Task: estimate the mBJ result for La1 O6 Pb2 Ta1 in C2/m.
Answer: mh* (harmonic average over directions) 1.024 m_e